Relaxed structures from a DFT study of these cases, among others:
- a bilayer of HfSSe (S-Hf-Se from the bottom) in AbC AbC stacking; sites lettered from the bottom, anions in capitals
- a bilayer of HfSSe (S-Hf-Se from the bottom) in AbC BcA stacking; sites lettered from the bottom, anions in capitals
- a bilayer of HfSSe (S-Hf-Se from the bottom) midway between AbC AbC and AbC BcA stacking; sites lettered from the bottom, anions in capitals
- a bilayer of HfSSe (S-Hf-Se from the bottom) in AbC CaB stacking; sites lettered from the bottom, anions in capitals
- a bilayer of HfSSe (S-Hf-Se from the bottom) sliding from AbC AbC to AbC BcA stacking; sites lettered from the bottom, anions in capitals
- a bilayer of HfSSe (S-Hf-Se from the bottom) with its upper layer shifted 1/6 of the cell's long diagonal from AbC CaB stacking; sites lettered from the bottom, anions in capitals
- a bilayer of HfSSe (S-Hf-Se from the bottom) with its upper layer shifted 5/12 of the cell's long diagonal from AbC CaB stacking; sites lettered from the bottom, anions in capitals
- a bilayer of HfSSe (S-Hf-Se from the bottom) with its upper layer shifted 7/12 of the cell's long diagonal from AbC CaB stacking; sites lettered from the bottom, anions in capitals

They can include metastable forms, forms that only their symmetry keeps from distorting, and reference structures, such as a clean host or a free molecule. Many lattices were held, and may come from another functional.

A free-standing sheet (2 Hf, 2 S and 2 Se atoms), relaxed in r2SCAN+rVV10:
6
Lattice="3.1928 -1.8434 0 3.1928 1.8434 0 0 0 24" pbc="T T F"
S 0 0 7.172
Hf 2.129 0 8.56
Se 4.257 0 10.166
S 4.257 0 13.834
Hf 0 0 15.22
Se 2.129 0 16.827

A free-standing sheet (2 Hf, 2 S and 2 Se atoms), relaxed in r2SCAN+rVV10 with the layers' lateral shift held:
6
Lattice="3.1928 -1.8434 0 3.1928 1.8434 0 0 0 24" pbc="T T F"
S 0.001 0 7.291
Hf 2.132 0 8.679
Se 4.253 0 10.285
S 5.325 0 13.715
Hf 1.062 0 15.101
Se 3.192 0 16.708

A free-standing sheet (2 Hf, 2 S and 2 Se atoms), relaxed in r2SCAN+rVV10:
6
Lattice="3.1928 -1.8434 0 3.1928 1.8434 0 0 0 24" pbc="T T F"
S 0 0 7.464
Hf 2.129 0 8.852
Se 4.257 0 10.459
S 0 0 13.541
Hf 2.129 0 14.928
Se 4.257 0 16.535

A free-standing sheet (2 Hf, 2 S and 2 Se atoms), relaxed in r2SCAN+rVV10 with the layers' lateral shift held:
6
Lattice="3.1928 -1.8434 0 3.1928 1.8434 0 0 0 24" pbc="T T F"
S 6.385 0 7.43
Hf 2.127 0 8.817
Se 4.259 0 10.424
S 0.53 0 13.576
Hf 2.661 0 14.963
Se 4.791 0 16.57

A free-standing sheet (2 Hf, 2 S and 2 Se atoms), relaxed in r2SCAN+rVV10 with the layers' lateral shift held:
6
Lattice="3.1928 -1.8434 0 3.1928 1.8434 0 0 0 24" pbc="T T F"
S 0 0 7.387
Hf 2.128 0 8.774
Se 4.258 0 10.381
S 1.064 0 13.619
Hf 3.192 0 15.005
Se 5.322 0 16.613

A free-standing sheet (2 Hf, 2 S and 2 Se atoms), relaxed in r2SCAN+rVV10 with the layers' lateral shift held:
6
Lattice="3.1928 -1.8434 0 3.1928 1.8434 0 0 0 24" pbc="T T F"
S 0 0 7.384
Hf 2.129 0 8.771
Se 4.257 0 10.378
S 1.597 0 13.622
Hf 3.724 0 15.009
Se 5.854 0 16.616

A free-standing sheet (2 Hf, 2 S and 2 Se atoms), relaxed in r2SCAN+rVV10:
6
Lattice="3.1928 -1.8434 0 3.1928 1.8434 0 0 0 24" pbc="T T F"
S 0 0 7.4
Hf 2.129 0 8.787
Se 4.257 0 10.394
S 2.129 0 13.606
Hf 4.257 0 14.993
Se 0 0 16.6

A free-standing sheet (2 Hf, 2 S and 2 Se atoms), relaxed in r2SCAN+rVV10 with the layers' lateral shift held:
6
Lattice="3.1928 -1.8434 0 3.1928 1.8434 0 0 0 24" pbc="T T F"
S 6.385 0 7.278
Hf 2.126 0 8.665
Se 4.26 0 10.272
S 3.19 0 13.728
Hf 5.324 0 15.114
Se 1.065 0 16.721

A free-standing sheet (2 Hf, 2 S and 2 Se atoms), relaxed in rev-vdW-DF2:
6
Lattice="3.1824 -1.8374 0 3.1824 1.8374 0 0 0 24" pbc="T T F"
S 0 0 7.182
Hf 2.122 0 8.582
Se 4.243 0 10.214
S 4.243 0 13.785
Hf 0 0 15.185
Se 2.122 0 16.818

A free-standing sheet (2 Hf, 2 S and 2 Se atoms), relaxed in rev-vdW-DF2 with the layers' lateral shift held:
6
Lattice="3.1824 -1.8374 0 3.1824 1.8374 0 0 0 24" pbc="T T F"
S 0.001 0 7.3
Hf 2.125 0 8.7
Se 4.239 0 10.333
S 5.308 0 13.667
Hf 1.058 0 15.067
Se 3.181 0 16.7

A free-standing sheet (2 Hf, 2 S and 2 Se atoms), relaxed in rev-vdW-DF2:
6
Lattice="3.1824 -1.8374 0 3.1824 1.8374 0 0 0 24" pbc="T T F"
S 0 0 7.471
Hf 2.122 0 8.871
Se 4.243 0 10.505
S 0 0 13.494
Hf 2.122 0 14.897
Se 4.243 0 16.529

A free-standing sheet (2 Hf, 2 S and 2 Se atoms), relaxed in rev-vdW-DF2 with the layers' lateral shift held:
6
Lattice="3.1824 -1.8374 0 3.1824 1.8374 0 0 0 24" pbc="T T F"
S 6.364 0 7.433
Hf 2.12 0 8.833
Se 4.246 0 10.467
S 0.529 0 13.532
Hf 2.652 0 14.934
Se 4.776 0 16.567

A free-standing sheet (2 Hf, 2 S and 2 Se atoms), relaxed in rev-vdW-DF2 with the layers' lateral shift held:
6
Lattice="3.1824 -1.8374 0 3.1824 1.8374 0 0 0 24" pbc="T T F"
S -0.001 0 7.389
Hf 2.121 0 8.789
Se 4.245 0 10.423
S 1.06 0 13.577
Hf 3.182 0 14.978
Se 5.306 0 16.611

A free-standing sheet (2 Hf, 2 S and 2 Se atoms), relaxed in rev-vdW-DF2 with the layers' lateral shift held:
6
Lattice="3.1824 -1.8374 0 3.1824 1.8374 0 0 0 24" pbc="T T F"
S 0 0 7.383
Hf 2.122 0 8.783
Se 4.243 0 10.416
S 1.592 0 13.583
Hf 3.712 0 14.984
Se 5.835 0 16.617

A free-standing sheet (2 Hf, 2 S and 2 Se atoms), relaxed in rev-vdW-DF2:
6
Lattice="3.1824 -1.8374 0 3.1824 1.8374 0 0 0 24" pbc="T T F"
S 0 0 7.395
Hf 2.122 0 8.795
Se 4.243 0 10.429
S 2.122 0 13.571
Hf 4.243 0 14.972
Se 0 0 16.605

A free-standing sheet (2 Hf, 2 S and 2 Se atoms), relaxed in rev-vdW-DF2 with the layers' lateral shift held:
6
Lattice="3.1824 -1.8374 0 3.1824 1.8374 0 0 0 24" pbc="T T F"
S 6.364 0 7.28
Hf 2.119 0 8.68
Se 4.246 0 10.313
S 3.179 0 13.687
Hf 5.307 0 15.087
Se 1.061 0 16.72

A free-standing sheet (2 Hf, 2 S and 2 Se atoms), relaxed in optB86b-vdW:
6
Lattice="3.1779 -1.8347 0 3.1779 1.8347 0 0 0 24" pbc="T T F"
S 0 0 7.179
Hf 2.119 0 8.582
Se 4.237 0 10.216
S 4.237 0 13.784
Hf 0 0 15.186
Se 2.119 0 16.821

A free-standing sheet (2 Hf, 2 S and 2 Se atoms), relaxed in optB86b-vdW with the layers' lateral shift held:
6
Lattice="3.1779 -1.8347 0 3.1779 1.8347 0 0 0 24" pbc="T T F"
S 0.001 0 7.293
Hf 2.122 0 8.696
Se 4.233 0 10.33
S 5.3 0 13.67
Hf 1.057 0 15.073
Se 3.176 0 16.707

A free-standing sheet (2 Hf, 2 S and 2 Se atoms), relaxed in optB86b-vdW:
6
Lattice="3.1779 -1.8347 0 3.1779 1.8347 0 0 0 24" pbc="T T F"
S 0 0 7.463
Hf 2.119 0 8.866
Se 4.237 0 10.501
S 0 0 13.498
Hf 2.119 0 14.903
Se 4.237 0 16.538

A free-standing sheet (2 Hf, 2 S and 2 Se atoms), relaxed in optB86b-vdW with the layers' lateral shift held:
6
Lattice="3.1779 -1.8347 0 3.1779 1.8347 0 0 0 24" pbc="T T F"
S 6.355 0 7.425
Hf 2.117 0 8.828
Se 4.24 0 10.463
S 0.528 0 13.536
Hf 2.648 0 14.94
Se 4.769 0 16.575

A free-standing sheet (2 Hf, 2 S and 2 Se atoms), relaxed in optB86b-vdW with the layers' lateral shift held:
6
Lattice="3.1779 -1.8347 0 3.1779 1.8347 0 0 0 24" pbc="T T F"
S 0 0 7.381
Hf 2.118 0 8.784
Se 4.238 0 10.419
S 1.059 0 13.58
Hf 3.177 0 14.984
Se 5.298 0 16.619

A free-standing sheet (2 Hf, 2 S and 2 Se atoms), relaxed in optB86b-vdW with the layers' lateral shift held:
6
Lattice="3.1779 -1.8347 0 3.1779 1.8347 0 0 0 24" pbc="T T F"
S 0 0 7.376
Hf 2.119 0 8.778
Se 4.237 0 10.414
S 1.59 0 13.586
Hf 3.706 0 14.99
Se 5.826 0 16.624

A free-standing sheet (2 Hf, 2 S and 2 Se atoms), relaxed in optB86b-vdW:
6
Lattice="3.1779 -1.8347 0 3.1779 1.8347 0 0 0 24" pbc="T T F"
S 0 0 7.389
Hf 2.119 0 8.791
Se 4.237 0 10.427
S 2.119 0 13.573
Hf 4.237 0 14.977
Se 0 0 16.611

A free-standing sheet (2 Hf, 2 S and 2 Se atoms), relaxed in optB86b-vdW with the layers' lateral shift held:
6
Lattice="3.1779 -1.8347 0 3.1779 1.8347 0 0 0 24" pbc="T T F"
S 6.355 0 7.274
Hf 2.116 0 8.677
Se 4.24 0 10.311
S 3.175 0 13.688
Hf 5.299 0 15.092
Se 1.06 0 16.726

A free-standing sheet (2 Hf, 2 S and 2 Se atoms), relaxed in LDA:
6
Lattice="3.1337 -1.8092 0 3.1337 1.8092 0 0 0 24" pbc="T T F"
S 0 0 7.266
Hf 2.089 0 8.654
Se 4.178 0 10.272
S 4.178 0 13.727
Hf 0 0 15.116
Se 2.089 0 16.734

A free-standing sheet (2 Hf, 2 S and 2 Se atoms), relaxed in LDA with the layers' lateral shift held:
6
Lattice="3.1337 -1.8092 0 3.1337 1.8092 0 0 0 24" pbc="T T F"
S 0.001 0 7.387
Hf 2.091 0 8.776
Se 4.176 0 10.394
S 5.225 0 13.605
Hf 1.043 0 14.995
Se 3.133 0 16.613

A free-standing sheet (2 Hf, 2 S and 2 Se atoms), relaxed in LDA:
6
Lattice="3.1337 -1.8092 0 3.1337 1.8092 0 0 0 24" pbc="T T F"
S 0 0 7.571
Hf 2.089 0 8.96
Se 4.178 0 10.58
S 0 0 13.417
Hf 2.089 0 14.812
Se 4.178 0 16.429

A free-standing sheet (2 Hf, 2 S and 2 Se atoms), relaxed in LDA with the layers' lateral shift held:
6
Lattice="3.1337 -1.8092 0 3.1337 1.8092 0 0 0 24" pbc="T T F"
S 6.266 0 7.532
Hf 2.088 0 8.921
Se 4.18 0 10.541
S 0.521 0 13.457
Hf 2.611 0 14.851
Se 4.703 0 16.468

A free-standing sheet (2 Hf, 2 S and 2 Se atoms), relaxed in LDA with the layers' lateral shift held:
6
Lattice="3.1337 -1.8092 0 3.1337 1.8092 0 0 0 24" pbc="T T F"
S 0 0 7.479
Hf 2.088 0 8.868
Se 4.18 0 10.488
S 1.044 0 13.511
Hf 3.132 0 14.903
Se 5.225 0 16.52

A free-standing sheet (2 Hf, 2 S and 2 Se atoms), relaxed in LDA with the layers' lateral shift held:
6
Lattice="3.1337 -1.8092 0 3.1337 1.8092 0 0 0 24" pbc="T T F"
S 0 0 7.465
Hf 2.089 0 8.853
Se 4.178 0 10.473
S 1.567 0 13.526
Hf 3.655 0 14.917
Se 5.746 0 16.535

A free-standing sheet (2 Hf, 2 S and 2 Se atoms), relaxed in LDA:
6
Lattice="3.1337 -1.8092 0 3.1337 1.8092 0 0 0 24" pbc="T T F"
S 0 0 7.475
Hf 2.089 0 8.862
Se 4.178 0 10.483
S 2.089 0 13.517
Hf 4.178 0 14.908
Se 0 0 16.525

A free-standing sheet (2 Hf, 2 S and 2 Se atoms), relaxed in LDA with the layers' lateral shift held:
6
Lattice="3.1337 -1.8092 0 3.1337 1.8092 0 0 0 24" pbc="T T F"
S 0 0 7.363
Hf 2.088 0 8.752
Se 4.18 0 10.371
S 3.132 0 13.629
Hf 5.225 0 15.019
Se 1.044 0 16.636

A free-standing sheet (2 Hf, 2 S and 2 Se atoms), relaxed in r2SCAN+rVV10 with the layers' lateral shift held:
6
Lattice="3.1928 -1.8434 0 3.1928 1.8434 0 0 0 24" pbc="T T F"
S 3.193 1.842 7.346
Hf 2.128 -0.002 8.733
Se 4.258 0.003 10.34
S 1.064 0.457 13.66
Hf 3.192 0.462 15.047
Se 5.322 0.463 16.654
